{"compound": "NiAs-type BaO", "space_group": "P63/mmc", "method": "HSE06", "conduction-band effective mass [m_e]": 0.55, "experiment": "BaO (phase not stated): electron mass 0.86 m_e (500 to 700 K, polaron, Hall mobility)"}
{"compound": "intermetallic SrHg2Sn2", "space_group": "P2_1/m, #11", "method": "r2SCAN", "average distance from the Hg site to its first coordination shell [angstrom]": 3.009}
{"compound": "Ag3Hg", "space_group": "Pm-3m", "method": "PET-OMAD-S (machine-learned potential)", "frequency of the lowest Γ-point optical mode (negative values denote imaginary frequencies) [cm-1]": 95.15}
{"compound": "FeMoSe4Cl", "space_group": "P4/nmm, #129", "method": "vdW-DF-C09", "remark": "doubtful: it includes the strain energy of another functional's geometry", "enthalpy of formation [eV atom⁻¹]": -0.1}
{"compound": "NbWMoSe6", "space_group": "P3m1", "method": "HSE06", "calculated energy gap [eV]": 0.0}
{"compound": "intermetallic FeCu2Al4", "space_group": "R-3m, #166", "method": "OFR2", "remark": "doubtful: it includes the strain energy of another functional's geometry", "enthalpy of formation [eV atom⁻¹]": -0.3}
{"compound": "Mg2Cu3SbO6", "space_group": "R-3c, #167", "system": "ε_biax = -2.4% in the (10-10) plane, all other strains zero", "method": "HSE06", "calculated energy gap [eV]": 2.8}
{"compound": "Sn6GeSi5", "space_group": "P3m1", "method": "WC", "remark": "doubtful: it includes the strain energy of another functional's geometry", "enthalpy of formation [eV atom⁻¹]": 0.1}
{"compound": "La4In5Te13 (lanthanum indium telluride)", "space_group": "Pbam, #55", "method": "SevenNet-0 (machine-learned potential)", "G_Hill [GPa]": 12.58, "Young's modulus E in the Hill approximation [GPa]": 34.12, "νH": 0.356, "polycrystalline longitudinal elastic wave velocity vl [km/s]": 3.032, "transverse elastic wave velocity in the polycrystal [km/s]": 1.432, "Debye characteristic temperature from elastic data [K]": 147.6}
{"compound": "intermetallic Fe3Ir", "space_group": "P4/mmm, #123", "system": "+2.4% isotropic strain within the (001) plane", "method": "r2SCAN", "net magnetization [μ_B/atom]": 2.4}
{"compound": "Cu2ZnSi2 (copper zinc silicide)", "space_group": "C2/m, #12", "system": "+2% isotropic strain within the (001) plane", "method": "r2SCAN-L", "average DOS within approximately ±0.2 eV of the Fermi level [states/eV per atom]": 0.323}
{"compound": "TaCo", "space_group": "P4/nmm", "method": "r2SCAN+SOC", "net magnetization [μ_B/atom]": 0.6}
{"compound": "CaIn2Sb (calcium indium antimonide)", "space_group": "P4/mmm, #123", "method": "sX-LDA", "calculated energy gap [eV]": 0.0}
{"compound": "SrInAlS4", "space_group": "P4/nbm", "method": "r2SCAN", "enthalpy of formation [eV atom⁻¹]": -1.5}
{"compound": "intermetallic Zr2Rh", "space_group": "I4/mmm, #139", "method": "r2SCAN", "D_calc [g cm⁻³]": 8.195, "average nearest-neighbour interatomic distance [angstrom]": 2.852, "lattice parameter a [angstrom]": 3.303, "c-axis length [angstrom]": 10.60, "⟨d⟩ from the Zr site to its 14 NNs [angstrom]": 3.138}
{"compound": "CuSn2Te3", "space_group": "Immm", "method": "PBEsol", "mean atomic volume [Å³ per atom]": 27}
{"compound": "intermetallic Co2AuSn", "space_group": "P4/mmm, #123", "method": "LDA (VWN)", "average DOS within approximately ±0.2 eV of the Fermi level [states/eV per atom]": 0.914, "mean magnitude of the group velocity on the Fermi surface [10⁵ m/s]": 1.887, "DOS spin polarization near EF [%]": -65.63, "maximum local spin moment [μB]": 0.616}
{"compound": "CF4", "space_group": "Cmc2_1, #36", "system": "at 3 GPa", "method": "r2SCAN+D3(BJ)", "remark": "doubtful", "orientationally averaged effective hole mass (harmonic average) [m_e]": 5.089}
{"compound": "PbGe2Si5", "space_group": "Pmm2, #25", "method": "r2SCAN", "mean atomic volume [Å³ per atom]": 23}
{"compound": "C8H8BrNSe2", "space_group": "P2_1, #4", "system": "at 2 GPa", "method": "r2SCAN+D3(BJ)", "lattice parameter a [angstrom]": 3.740, "length of lattice vector b [angstrom]": 9.607, "c-axis length [angstrom]": 12.47, "D_calc [g cm⁻³]": 2.641, "average nearest-neighbour interatomic distance [angstrom]": 1.250, "shortest C nearest-neighbour distance [angstrom]": 1.079}
{"compound": "Rh2Ga2Ge (rhodium gallium germanide)", "space_group": "P-3m1, #164", "method": "AM05", "remark": "doubtful: the average over energy may be far from the value at the Fermi level itself, and can even change the other way", "average DOS within approximately ±0.2 eV of the Fermi level [states/eV per atom]": 0.523}
{"compound": "L10 FePd", "space_group": "P4/mmm", "method": "r2SCAN", "remark": "doubtful: it includes the strain energy of another functional's geometry", "energy relative to the CsCl-type phase [meV per atom]": -104.4}
{"compound": "Eu2ZnH6 (europium zinc hydride)", "space_group": "P-3m1, #164", "method": "PBEsol", "net magnetization [μ_B/atom]": 1.5}
{"compound": "VMn2GaO6 (vanadium manganese gallium oxide)", "space_group": "R3, #146", "method": "r2SCAN", "net magnetization [μ_B/atom]": 1.0}